First-principles data

compound, space group, method, cell volume per atom [A^3/atom]
Cu3PaS4, P-43m, r²SCAN+rVV10, 23
TlBiF8, Cmmm, optB86b-vdW, 15